1. β-silicon nitride in P6₃/m, hexagonal, O–H defect pair (Oᵢ–Hᵢ), charge 0, spin 1/2, about C1 symmetry, nucleus: N with 3 Si at 1.74 Å, 2.53 Å from the atom with the most spin: HSE (remark: this charge is never the stable one) principal ¹⁴N hyperfine value (smallest in size) -0.26 MHz, principal ¹⁴N hyperfine value (middle in size) -0.27 MHz, principal ¹⁴N hyperfine value (largest in size) 8.93 MHz, core-polarization part of the isotropic ¹⁴N hyperfine coupling -2.89 MHz
2. O dangling bond (backed by one Si) near the interface of SiO2 on Si0.75Ge0.25(110) strained to Si, 5.8 Å from interface 1 on the amorphous SiO₂ side: HSE (remark: one site in one model; shallow levels aren't counted) stable charge across the gap of Si0.75Ge0.25 -1 e
3. tetragonal (P42/nmc) ZrO2 with Ga on 6.25% of the cation sites and compensating vacancies on 1.56% of the O sites, clamped to the polar phase's (111) plane at +1% biaxial strain, in its own lowest orientation, one quasi-random Zr30Ga2O63 cell: r²SCAN+rVV10 density 5.968 g/cm³, effective polar phonon frequency 200 cm-1
4. the gas-phase reaction CoCp(CO)(CNMe) → CoCp(CO) + CNMe, CNMe: methyl isocyanide: a collision-limit estimate on r²SCAN-D4//PBE0-D3(BJ) (remark: not checked against measurements) log10 of an upper bound on the high-pressure rate constant in s⁻¹ (200 °C) -2.2, log10 of an upper bound on the high-pressure rate constant in s⁻¹ (300 °C) 1.3, log10 of an upper bound on the high-pressure rate constant in s⁻¹ (400 °C) 3.8
5. gas-phase dissociation BMe2(OEt) → BMe2 + OEt: PBE0-D3(BJ)//ωB97X-D3(BJ) (remark: not checked against measurements; a structure keeps a stray imaginary mode) bond dissociation energy at 0 K 5.56 eV
6. isolated neutral Ca–Xe atom pair, lowest state found, E(AB) − E(A) − E(B): scalar-relativistic r²SCAN (remark: not checked against measurements) interaction energy (0.6 Å apart) 1054.5 eV, interaction energy (0.7 Å apart) 635.7 eV, interaction energy (0.8 Å apart) 411.0 eV, interaction energy (0.9 Å apart) 279.7 eV, interaction energy (1 Å apart) 195.5 eV, interaction energy (1.1 Å apart) 136.4 eV
7. HCl(ads) → Cl(ads) + H(ads) over Ir(111) at 5.8 nm⁻² CO precoverage, A = 1.03 nm²: harmonic transition-state theory on RPBE//rev-vdW-DF2 log10 of the backward rate constant in s⁻¹ (300 °C, per site at unit coverages) 6.3
8. HCl adsorbed on bare IrO2(110), coverage 0.83 per nm², intact: r²SCAN+rVV10 (remark: the search probably missed a loosely bound state; distant slab atoms move, so it may depend on the cell's size; the thin slab distorts; at best metastable, as a reacted form is lower in r2SCAN+rVV10; a bond of the surface opens) deformation energy of the surface 3.75 eV, deformation energy of the adsorbate 0.05 eV, interaction energy of the deformed adsorbate and surface -0.54 eV, nonlocal dispersion term of the adsorption energy -0.24 eV, zero-point energy change on adsorption 0.04 eV, highest harmonic wavenumber of the adsorbate 2050 cm-1
9. cleavage of the CHF₂–CH₂ bond in gas-phase CHF₂CH₂, parent molecule: 2,2-difluoroethyl radical: ωB97M-V//ωB97X-D3(BJ) (remark: not checked against measurements) bond dissociation energy at 0 K 4.41 eV
10. gas-phase reaction Ir(iPr-amd)(C2H4)2 → Ir(iPr-amd)(C2H4) + C2H4, iPr-amd: N,N'-diisopropylacetamidinato: a collision-limit estimate on CCSD(T)//PBE0-D3(BJ) (remark: not checked against measurements) log10 of an upper bound on the high-pressure rate constant in s⁻¹ (200 °C) -2.6, log10 of an upper bound on the high-pressure rate constant in s⁻¹ (300 °C) 1.3, log10 of an upper bound on the high-pressure rate constant in s⁻¹ (400 °C) 3.9
11. CCCHCHCC + O → CCCHCCC + OH reaction with all species adsorbed on Mo(321): rev-vdW-DF2 (remark: this method missed its lab check; a much lower path may exist) activation barrier from the separately adsorbed reactants 2.01 eV
12. gas-phase reaction AsH2(hmds) → AsH + SiMe3(NHSiMe3), hmds: bis(trimethylsilyl)amido: transition-state theory on PBE0-D3(BJ) (remark: not checked against measurements; the products need a change of spin) log10 of the high-pressure rate constant in s⁻¹ (200 °C) -6.4, log10 of the high-pressure rate constant in s⁻¹ (300 °C) -3.0, log10 of the high-pressure rate constant in s⁻¹ (400 °C) -0.5
13. H-covered 4H-SiC(000-1), reaction SiH2(g) + H* → SiH3* (insertion in a surface bond) at a surface C atom, 0.98 nm² cell: r²SCAN+rVV10 (remark: not checked against measurements; a structure isn't fully relaxed) adsorption energy before reaction (negative if bound) -0.49 eV, reaction energy (from the separated reactants to the product) -3.01 eV
14. β-gallium oxide in C2/m, monoclinic, Ga-site Zn (Zn_Ga), lowest-energy structure taken separately for each charge: r²SCAN (remark: the supercell may bias an open shell's anisotropy; not checked against measurements) lowest principal value of the elastic dipole (positive if it expands the crystal) (charge +1, Fermi level at the valence band top) -0.1 eV, middle principal value of the elastic dipole (positive if it expands the crystal) (charge +1, Fermi level at the valence band top) 5.1 eV, highest principal value of the elastic dipole (positive if it expands the crystal) (charge +1, Fermi level at the valence band top) 8.3 eV
15. a free-standing (101) film of 6 cation layers cut from tetragonal (P42/nmc) ZrO2, indexed on a 3.6 × 3.6 × 5.2 Å cell, bare, doped with 2 Gd for Zr and 1 O vacancy per 45 Å² cell, dopants in the outermost cation layer: one-shot HSE06 on r²SCAN+rVV10 orbitals and geometries (remark: the same calculation in r2SCAN+rVV10 missed its lab check; the doped film is only metastable with the dopants in the middle) segregation energy from the film's middle (negative if favorable) -0.563 eV per Gd
16. MoO2Cl2 adsorbed on bare bixbyite In2O3(111), coverage 0.56 per nm², reacted: split into MoO2Cl (on In and O) and Cl (on In), 1 Mo-Cl bond opened: ωB97M-V//r²SCAN+rVV10 (remark: not checked against measurements; other products may be lower) reactive adsorption energy from the gas (negative if exothermic) -3.68 eV
17. alpha-tellurium dioxide, Te-site Zn (Zn_Te): DD-RSH-CAM (remark: a further charge may be stable) highest stable charge 0.00 e, lowest stable charge -2 e
18. gaseous Ru(acac)(CO)⁻, triplet, anion of: (acetylacetonato)(carbonyl)ruthenium: ωB97X-D3(BJ) (remark: a ground state's spin is unsure) shortest Ru-O distance (center to ligand) 2.161 Å, longest Ru-O distance (center to ligand) 2.285 Å, Ru-C distance (center to ligand) 1.796 Å, smallest C-Ru-O angle 105 degrees, largest C-Ru-O angle 172 degrees, O-Ru-O angle 83 degrees
19. one Ag atom on a free-standing 1H-MoS₂ sheet missing one complete MoS_6 trigonal prism, adsorption site, 74-atom periodic sheet: r²SCAN+rVV10 highest filled level relative to the vacuum (on the atom's side) -5.84 eV, lowest empty level relative to the vacuum (on the atom's side) -5.51 eV
20. decomposition of adsorbed Ta((CH₃)₃CN)(NH₂) to adsorbed Ta(NH₂) and (CH₃)₃CN on the nitrogen-terminated (101̄1) surface of ε-TaN: optB88-vdW//rev-vdW-DF2 (remark: the same calculation in rev-vdW-DF2 missed its lab check) activation barrier from the adsorbed reactant 1.19 eV
21. non-crystalline In–Ga–Zn oxide with [In]:[Ga]:[Zn] = 1:1:4, nearest metal to an H on metal at an O vacancy holding one H (charge +1): r²SCAN ΔSCF (remark: not checked against measurements; a learned potential made the glass; some sites include a lasting rearrangement of the glass) scatter (1σ) of the core-level Ga 2p binding-energy shift (over 5 sites where that is Ga) 0.19 eV, scatter (1σ) of the core-level Zn 2p binding-energy shift (over 6 sites where that is Zn) 0.16 eV
22. amorphous In-Ga oxide (In:Ga = 2:1), O atom (bonded to 1 In and 2 Ga; 3.28 Å from the defect) at an O vacancy holding two H (charge +2; as one H on metal and a hydroxyl; the missing O was bonded to 3 In and 1 Ga; nearest metals In at 2.1 Å, Ga at 2.1 Å, In at 2.4 Å, In at 2.6 Å and In at 3.3 Å): r²SCAN (remark: not checked against measurements; a learned potential made the glass; without the cell's charged background, about 0.2 eV higher per unit of positive charge; with the core hole its sign may differ) initial-state O 1s binding-energy shift (relative to its element's mean in the defect-free film) 0.00 eV, initial-state O 1s binding-energy shift (relative to the same atom without the defect) 0.11 eV
23. O-deficient orthorhombic Pca2_1 HfO₂ with uncompensated vacancies on 3.12% of the O sites, (001) film at 0% biaxial strain, Hf32O62 cell, lowest unconstrained path found for polarization reversal in 32 formula units: DFT-LDA (remark: not checked against measurements; a path that begins at a vacancy wasn't tried) switching barrier 38.1 meV per formula unit
24. H-covered Si(001)-2×1 with unrebonded SB steps, reaction PH3(g) + H* → PH2* + H2(g) (exchange with a surface group; the two bonds swap partners) at a surface Si atom at a step's edge, surface supercell of 4.73 nm²: transition-state theory on rev-vdW-DF2//r²SCAN+rVV10 (remark: not checked against measurements) log10 of the rate of crossing the barrier in s⁻¹ (from the gas at 1 Torr, per free site, 400 °C) -12.0, log10 of the rate of crossing the barrier in s⁻¹ (from the gas at 1 Torr, per free site, 600 °C) -8.6, log10 of the rate of crossing the barrier in s⁻¹ (from the gas at 1 Torr, per free site, 800 °C) -6.4, log10 of the rate of crossing the barrier in s⁻¹ (from the gas at 1 Torr, per free site, 1000 °C) -4.9, log10 of the rate constant of crossing the barrier in s⁻¹ (from the adsorbed state, 400 °C) -4.5